First-principles data

YCoRuGe2 (space group I-4m2); r2SCAN; energy of formation -0.64 eV/atom
ZrV2Se4 (space group Cm); MACE-MPA-0 (machine-learned potential); shear modulus (Hill average) 34.94 GPa; Young's modulus (Hill average) 87.35 GPa; Poisson's ratio (Hill average) 0.250; longitudinal speed of sound in a polycrystal 4.237 km/s; transverse speed of sound in a polycrystal 2.446 km/s; elastic Debye temperature 294.6 K
GeH3Br (space group Cmc21); r2SCAN+D3(BJ) (remark: without LO-TO splitting); top optical phonon 2220 cm-1
LuSbO4 (space group I41/amd); r2SCAN; energy of formation -2.45 eV/atom
SnO2 (space group Fd-3m), -2.4% uniaxial strain along [110]; rigid-ion Morse (force field); energy relative to the unstrained cell 4.386 meV/atom; uniaxial stress, positive in tension -3.905 GPa
K3TaSeTe3 (space group R3m), +1% uniaxial deformation along [0001], cell otherwise fixed; HSE06; mean distance to the nearest neighbour 2.807 Å; shortest distance from Se to its first shell of neighbours 2.360 Å; longest distance from Se to its first shell of neighbours 2.360 Å
Ti2TaNbCo4Al4 (space group Cm), +1.5% biaxial strain in the (001) plane; PET-OMat-S (machine-learned potential); volume 14.3 Å³/atom
ordered Si0.25Ge0.75 (space group R3m); PET-OMAD-S (machine-learned potential); energy of formation 0.01 eV/atom
C4H12F4O2S2Sn2 (space group P-1), under an applied pressure of 6 GPa; HSE06+BSE; binding energy of the lowest direct exciton 0.977 eV; energy of the lowest bright exciton 4.061 eV; refractive index at 589 nm with excitons 2.063
Cu2Ni (space group P-3m1); r2SCAN; volume 11.1 Å³/atom
PbSi3 (space group Pmmn), cell parameters taken from SnSi3; SCAN+rVV10; density of states within about 0.2 eV of the Fermi level 0.018 states/eV per atom
Ti2InSi (space group P4/mmm), cell parameters taken from Ti2InGa; HSE06; calculated band gap 0.00 eV
B20 MnSi (space group P213); r2SCAN; net moment 1.03 μB/atom; vs measured: saturation moment per atom 0.2 μB (magnetization measurement)
ordered In0.2Ga0.4Al0.4P (space group I-4m2); PBEsol; bulk modulus 82 GPa
C2Cl4N3P (space group Cmcm), -1.5% (010) biaxial strain; rVV10; energy relative to the unstrained cell 0.749 meV/atom; mean in-plane stress, positive in tension -0.446 GPa
ScAu6Zn (space group P4/mmm), cell parameters taken from TiAu6Zn; HSE06 (remark: doubtful: it relaxed to a cell whose proportions differ from the given one's by over 8%); calculated band gap 0.00 eV
Ba4SnH10 (space group I4/m); r2SCAN; volume 19.4 Å³/atom
MnRuRhGa (space group R3m); PBEsol; volume 13.1 Å³/atom
ordered Ga0.625Al0.375As (space group R3m), 12% unlike-species pairs, R3m ordering; MS0 (remark: doubtful: it includes the strain energy of another functional's geometry); energy relative to the R3m order with 38% unlike pairs -0.624 meV/atom
Nb3Pd (space group Pm-3n); r2SCAN; Poisson's ratio (Hill average) 0.328; longitudinal speed of sound in a polycrystal 5.666 km/s; transverse speed of sound in a polycrystal 2.868 km/s; elastic Debye temperature 370.0 K
Ba3In2O5Se (space group P4/mmm); SevenNet-0 (machine-learned potential); shear modulus (Hill average) 24.38 GPa; Young's modulus (Hill average) 65.12 GPa; elastic constant C11 116.7 GPa; elastic constant C12 87.44 GPa; elastic constant C13 38.22 GPa; elastic constant C33 74.53 GPa
Mn3Sn (space group P63/mmc), +3.6% shear strain between [0001] and [1-100]; PET-OMat-S (machine-learned potential); energy relative to the unstrained cell 4.160 meV/atom; shear stress 2.829 GPa
CdMnSe2 (space group Cm), +0.8% biaxial strain in the (001) plane; PBE0; largest spin moment on one atom 4.475 μB
BaPbTaNbO6 (space group F-43m); MACE-MPA-0 (machine-learned potential); shear modulus (Hill average) 58.65 GPa; Young's modulus (Hill average) 157.4 GPa; elastic constant C11 275.9 GPa; elastic constant C12 110.8 GPa; elastic constant C44 46.54 GPa; Poisson's ratio (Hill average) 0.342
Hf3Pt2NiAl3 (space group P-62m), +2.4% uniaxial deformation along [0001]; r2SCAN; lattice constant a 6.975 Å; lattice constant c 3.588 Å; density 11.70 g/cm³; mean distance to the nearest neighbour 2.623 Å; shortest distance from Hf to its first shell of neighbours 2.786 Å; longest distance from Hf to its first shell of neighbours 3.078 Å
La3O (space group P6322); SevenNet-l3i5 (machine-learned potential); energy of formation -1.37 eV/atom
ordered HgSe0.8Te0.2 (space group R3m); GAM; calculated band gap 0.00 eV
La2BiTe (space group Cmme); HSE06; density of states within about 0.4 eV of the Fermi level 0.401 states/eV per atom
V2Os (space group P-3m1); LDA (remark: doubtful: it includes the strain energy of another functional's geometry); energy of formation -0.28 eV/atom
ScBN2 (space group P3m1); WC; volume 10.0 Å³/atom
AgCdHgBSe4 (space group I-4), +3% uniaxial deformation along [100]; HSE06; calculated smallest direct gap 0.820 eV; energy relative to the unstrained cell 2.856 meV/atom; uniaxial stress, positive in tension 1.325 GPa
NbGe2O6 (space group P-31m); PBEsol (remark: doubtful: a missing or small moment may come from starting with too little spin, or none); elastic constant C33 322.1 GPa; elastic constant C44 155.3 GPa